Simulation summary

## o-hafnium(IV) oxide (Pca2_1, orthorhombic), substitutional C on the O site, charge +3, spin 1/2, on the O site with 4 Hf at a mean 2.18 Å, about C1 symmetry, nucleus: Hf with 7 O at 2.03 to 2.28 Å, 4.77 Å from the atom with the most spin
HSE06 hybrid DFT results
remark: the electron may be partly the host's own
∫(ρ↑ − ρ↓) dV over the atom's Voronoi cell: 0.004 electrons
d-orbital spin population in the atom's PAW sphere: 0.004 electrons

## N vacancy near the SiO2/Si3N4 interface, interface 2, depth 0.3 Å into a-Si3N4, 3 silicon neighbors
TASK results
remark: one site in one model; a metastable level in HSE06; the same calculation in HSE06 missed its lab check
(+1/0) charge transition level above the a-Si3N4 VBM: 2.96 eV
(0/-1) charge transition level above the a-Si3N4 VBM: 1.59 eV

## gaseous Nb(O)H, name: hydridooxoniobium
binary-encounter-Bethe (BEB) theory on Hartree-Fock orbitals with an ωB97M-V threshold results
remark: not checked against measurements; Hartree-Fock's electronic state may differ from DFT's
k_ion (Maxwellian electrons, kBT = 2 eV): 4.6e-16 m³/s
k_ion (Maxwellian electrons, kBT = 3 eV): 2.7e-15 m³/s
k_ion (Maxwellian electrons, kBT = 5 eV): 1.4e-14 m³/s
k_ion (Maxwellian electrons, kBT = 10 eV): 5.8e-14 m³/s

## perovskite SrTiO3 with 1 La and 1 Li both substituting for Sr per 4 formula units, lowest-energy config. found, stress = 0, SG Cm, pseudocubic a ≤ b ≤ c
PBEsol on r2SCAN+rVV10 geometries results
remark: not checked against measurements
average Born effective charge of Sr along the a axis: 2.45 e
mean Born charge of strontium in the b direction: 2.55 e
Born effective charge along c averaged over all Sr ions: 2.58 e
average Born effective charge of Li along the a axis: 1.27 e
mean Born charge of lithium in the b direction: 1.19 e
Born effective charge along c averaged over all Li ions: 1.21 e

## organosilicate glass (SiCOH) with CH2 as a quarter of its bridges (modelled as Si32C16O48H32), reaction Si-O + HF → Si-F + H-O of one molecule with one Si-O bond, at one 1.63 Å bond picked as typical, with the attacked Si bonded to 4 O, and the leaving O to 2 Si at an angle of 128° to the bond, at the transition state
r2SCAN+rVV10 results
remark: the glass is a bond-switching model
Bader charge on the attacked Si atom: 3.26 e
net Bader charge on the departing O: -1.56 e
atoms-in-molecules (AIM) net charge of the molecule's fluorine: -0.81 e
AIM charge on the hydrogen atom being transferred: 0.69 e

## Al-doped tetragonal (P42/nmc) HfO2 with Al on 6.25% of cation sites and compensating vacancies on 1.56% of O sites, lattice-matched to the polar phase's (001) plane under -1% biaxial strain, own minimum-energy orientation, cation disorder from a single Hf30Al2O63 SQS
r2SCAN meta-GGA results
remark: the same calculation in r2SCAN+rVV10 missed its lab check; the tetragonal cell is distorted, and is tetragonal only on average
ΔE relative to the polar Pca2_1 film: 25.4 meV per formula unit

## zinc-blende InP (F-43m), B on P's site
r2SCAN+rVV10 with HSE06 band edges results
remark: such peaks were too low in GaN
luminescence peak if a centre of charge -1 captures an electron radiatively: 0.58 eV

## hydroxylated α-quartz SiO2(0001) (9.7 geminal silanols/nm²), etch step (*O)SiF3 + COF2(g) → *OCOF + SiF4(g) (COF2 breaking the last Si-O back bond; once the site has reacted with 1 HF), periodic slab with a lateral area of 1.44 nm²
r2SCAN+rVV10 results
slab HOMO energy vs. vacuum after reaction, with any gas-phase product removed: -8.17 eV
slab LUMO energy vs. vacuum after reaction, with any gas-phase product removed: -1.94 eV
dipole moment change Δμz per cell (z pointing out of the surface, after minus before the step, any volatile product removed): -0.02 e Å